Calculated properties

crystal & space group & system & method & remark & result \\
\hline
ThRu2Ge2 & I4/mmm & (100) surface, 8.5 Å film & GGA-PBEsol & - & N(E) within ~0.2 eV of E_F 0.760 states/eV per atom \\
MgAg2 & Immm, No. 71 & - & PBE+SOC & - & N(E) within ~0.2 eV of E_F 0.282 states/eV per atom; mean Fermi speed 12.73 10⁵ m/s \\
PtAgCu3(11-20) & R3m, No. 160 & 6.8 Å film & AM05 & doubtful & N(E) within ~0.2 eV of E_F 0.471 states/eV per atom \\
TiSe & Pnma & (100) surface, 12.8 Å film & GGA-PBE & - & N(E) within ~0.2 eV of E_F 0.944 states/eV per atom \\
In2CuIrSn2(11-20) & R-3m, No. 166 & 6.7 Å film & GGA-PBE & doubtful & N(E) within ~0.2 eV of E_F 0.456 states/eV per atom \\
In2GaSbAs2 & P3m1, No. 156 & - & GGA-PBEsol & - & N(E) within ~0.2 eV of E_F 0.080 states/eV per atom \\
NbO & - & (110) film, about 8 Å thick & GGA-PBEsol & - & N(E) within ~0.2 eV of E_F 0.684 states/eV per atom \\
Li2AuGa & F-43m, No. 216 & - & PBE+rVV10L & - & N(E) within ~0.2 eV of E_F 0.296 states/eV per atom; mean Fermi speed 10.37 10⁵ m/s \\
TiSi(010) & Cmmm, No. 65 & 8.3 Å film & WC & - & N(E) within ~0.2 eV of E_F 0.868 states/eV per atom \\
LiFeAs & P4/nmm, No. 129 & - & GGA-PBEsol & - & N(E) within ~0.2 eV of E_F 0.611 states/eV per atom; degree of spin polarisation around E_F -45.95 %; largest single-site spin moment (m_max) 0.398 μ_B \\
Fe(111) & Fm-3m, No. 225 & 9.8 Å film & LDA & doubtful & N(E) within ~0.2 eV of E_F 1.824 states/eV per atom \\
MoB-type WB(110) & - & 6.7 Å film & GGA-PBE & - & N(E) within ~0.2 eV of E_F 0.482 states/eV per atom \\
MoAs2(100) & C2/m, No. 12 & 7.9 Å film & r²SCAN & - & N(E) within ~0.2 eV of E_F 0.611 states/eV per atom \\
InBi & P63/mmc & (10-10) surface, 14.4 Å film & GGA-PBEsol & - & N(E) within ~0.2 eV of E_F 0.557 states/eV per atom \\
Ni3Sn2Sb2 & C2/m & (001) surface, 10.4 Å film & GGA-PBE & doubtful: the k-mesh, or the interpolation on it, may be too coarse & N(E) within ~0.2 eV of E_F 0.532 states/eV per atom \\
RuNiGe2(001) & P2_1/m, No. 11 & 18.9 Å film & GGA-PBE & - & N(E) within ~0.2 eV of E_F 0.399 states/eV per atom \\
CrS2(110) & I-42d, No. 122 & 9.0 Å film & vdW-DF-cx & - & N(E) within ~0.2 eV of E_F 0.382 states/eV per atom; degree of spin polarisation around E_F 91.53 %; largest single-site spin moment (m_max) 3.007 μ_B \\
Mo & - & (111) film, about 13 Å thick, with In for the outermost Mo & WC & - & N(E) within ~0.2 eV of E_F 0.901 states/eV per atom \\
VAsBr & P3m1, No. 156 & atomically thin sheet, 3 layers & PBE+D3(BJ) & - & N(E) within ~0.2 eV of E_F 0.793 states/eV per atom; degree of spin polarisation around E_F 17.33 %; largest single-site spin moment (m_max) 0.665 μ_B \\
MgZn & - & thin film exposing the (100) face, about 8 Å thick ({11-20} on the underlying hexagonal axes) & WC & - & N(E) within ~0.2 eV of E_F 0.402 states/eV per atom \\
PtSi & - & thin film exposing the (010) face, about 7 Å thick, with Ti for the outermost Pt & GGA-PBE & - & N(E) within ~0.2 eV of E_F 0.708 states/eV per atom; degree of spin polarisation around E_F 4.75 %; largest single-site spin moment (m_max) 0.128 μ_B \\
tetragonal SnP & - & - & GGA-PBEsol & - & N(E) within ~0.2 eV of E_F 0.247 states/eV per atom; mean Fermi speed 13.67 10⁵ m/s \\
TaWS2Se2 & Pm, No. 6 & atomically thin sheet, 1 layer & GGA-PBE & - & N(E) within ~0.2 eV of E_F 0.501 states/eV per atom \\
LiAg2Cd & Fm-3m & - & GGA-PBE & - & N(E) within ~0.2 eV of E_F 0.299 states/eV per atom; mean Fermi speed 11.87 10⁵ m/s \\